Calculated properties

[DFT-r2SCAN] WMnFe [Imma]: zz component of the W electric-field-gradient tensor in its principal axis system = 1.65 ×10²¹ V/m², asymmetry parameter of the electric field gradient at W = 0.33, zz component of the Mn electric-field-gradient tensor in its principal axis system = -1.24 ×10²¹ V/m², asymmetry parameter of the electric field gradient at Mn = 0.61, absolute value of the nuclear quadrupole coupling constant of manganese = 9.86 MHz, Mn NQR frequency ν_NQR (highest line) = 2.78 MHz
[r2SCAN+U] Ce2AcUO8 [Pmmm]: zz component of the Ac electric-field-gradient tensor in its principal axis system = -2.36 ×10²¹ V/m², asymmetry parameter of the electric field gradient at Ac = 0.85
[r2SCAN+rVV10] lithium hydrogen tartrate [P2_1]: zz component of the Li electric-field-gradient tensor in its principal axis system = -0.064 ×10²¹ V/m², asymmetry parameter of the electric field gradient at Li = 0.46, absolute value of the nuclear quadrupole coupling constant of lithium = 0.062 MHz, Li NQR frequency ν_NQR (highest line) = 0.032 MHz
[DFT-r2SCAN] PdPtAu2 [R3m]: zz component of the Pd electric-field-gradient tensor in its principal axis system = -3.51 ×10²¹ V/m², asymmetry parameter of the electric field gradient at Pd = 0.00, absolute value of the nuclear quadrupole coupling constant of palladium = 56.1 MHz, Pd NQR frequency ν_NQR (highest line) = 16.8 MHz
[DFT-r2SCAN] HfTa5Ru6 [Cmmm]: zz component of the Hf electric-field-gradient tensor in its principal axis system = 2.98 ×10²¹ V/m², asymmetry parameter of the electric field gradient at Hf = 0.93, absolute value of the nuclear quadrupole coupling constant of hafnium = 243 MHz, Hf NQR frequency ν_NQR (highest line) = 47.2 MHz
[DFT-r2SCAN] Ca(SCN)2 [C2/c]: zz component of the N electric-field-gradient tensor in its principal axis system = -3.52 ×10²¹ V/m², asymmetry parameter of the electric field gradient at N = 0.50, absolute value of the nuclear quadrupole coupling constant of nitrogen = 1.74 MHz, N NQR frequency ν_NQR (highest line) = 1.52 MHz, zz component of the S electric-field-gradient tensor in its principal axis system = 20.9 ×10²¹ V/m², asymmetry parameter of the electric field gradient at S = 0.10
[DFT-r2SCAN] Ni2Pt6Ge [C2/m]: zz component of the Ni electric-field-gradient tensor in its principal axis system = 1.36 ×10²¹ V/m², asymmetry parameter of the electric field gradient at Ni = 0.65, absolute value of the nuclear quadrupole coupling constant of nickel = 5.33 MHz, Ni NQR frequency ν_NQR (highest line) = 2.85 MHz, zz component of the Ge electric-field-gradient tensor in its principal axis system = 8.20 ×10²¹ V/m², asymmetry parameter of the electric field gradient at Ge = 0.79
[DFT-r2SCAN] Sc4RuRh3 [Pmmm]: zz component of the Ru electric-field-gradient tensor in its principal axis system = -3.85 ×10²¹ V/m², asymmetry parameter of the electric field gradient at Ru = 0.34, absolute value of the nuclear quadrupole coupling constant of ruthenium = 42.8 MHz, Ru NQR frequency ν_NQR (highest line) = 12.6 MHz
[DFT-r2SCAN] Ti3Fe3Ge2Si [P-62m]: zz component of the Ti electric-field-gradient tensor in its principal axis system = -1.05 ×10²¹ V/m², asymmetry parameter of the electric field gradient at Ti = 0.80, absolute value of the nuclear quadrupole coupling constant of titanium = 6.27 MHz, Ti NQR frequency ν_NQR (highest line) = 1.25 MHz, zz component of the Fe electric-field-gradient tensor in its principal axis system = -1.35 ×10²¹ V/m², asymmetry parameter of the electric field gradient at Fe = 0.81
[DFT-r2SCAN] K2ZrAs2O6 [P-3m1]: zz component of the K electric-field-gradient tensor in its principal axis system = 1.85 ×10²¹ V/m², asymmetry parameter of the electric field gradient at K = 0.00, absolute value of the nuclear quadrupole coupling constant of potassium = 2.70 MHz, K NQR frequency ν_NQR (highest line) = 1.35 MHz, zz component of the Zr electric-field-gradient tensor in its principal axis system = 3.18 ×10²¹ V/m², asymmetry parameter of the electric field gradient at Zr = 0.00
[r2SCAN+U] FeZrSbO6 [P312]: zz component of the Sb electric-field-gradient tensor in its principal axis system = 2.71 ×10²¹ V/m², asymmetry parameter of the electric field gradient at Sb = 0.00, absolute value of the nuclear quadrupole coupling constant of antimony = 35.6 MHz, Sb NQR frequency ν_NQR (highest line) = 10.7 MHz, zz component of the O electric-field-gradient tensor in its principal axis system = -7.26 ×10²¹ V/m², asymmetry parameter of the electric field gradient at O = 0.93
[DFT-r2SCAN] Ni12Sn3Bi [P4/mmm]: zz component of the Bi electric-field-gradient tensor in its principal axis system = 6.85 ×10²¹ V/m², asymmetry parameter of the electric field gradient at Bi = 0.00, absolute value of the nuclear quadrupole coupling constant of bismuth = 69.9 MHz, Bi NQR frequency ν_NQR (highest line) = 11.6 MHz
[DFT-r2SCAN] Ag3TaF8 [C2/c]: zz component of the Ta electric-field-gradient tensor in its principal axis system = 20.6 ×10²¹ V/m², asymmetry parameter of the electric field gradient at Ta = 0.60, absolute value of the nuclear quadrupole coupling constant of tantalum = 1580 MHz, Ta NQR frequency ν_NQR (highest line) = 326 MHz
[DFT-r2SCAN] SrPt2In3 [Cmcm]: zz component of the Sr electric-field-gradient tensor in its principal axis system = -7.16 ×10²¹ V/m², asymmetry parameter of the electric field gradient at Sr = 0.45, absolute value of the nuclear quadrupole coupling constant of strontium = 52.8 MHz, Sr NQR frequency ν_NQR (highest line) = 8.65 MHz
[DFT-r2SCAN] Sr3UN4 [P2/c]: zz component of the U electric-field-gradient tensor in its principal axis system = -22.2 ×10²¹ V/m², asymmetry parameter of the electric field gradient at U = 0.96
[r2SCAN+U] CoCrWO6 [P4_2nm]: zz component of the Co electric-field-gradient tensor in its principal axis system = 1.69 ×10²¹ V/m², asymmetry parameter of the electric field gradient at Co = 0.49, absolute value of the nuclear quadrupole coupling constant of cobalt = 17.1 MHz, Co NQR frequency ν_NQR (highest line) = 3.58 MHz, zz component of the Cr electric-field-gradient tensor in its principal axis system = -0.42 ×10²¹ V/m², asymmetry parameter of the electric field gradient at Cr = 0.83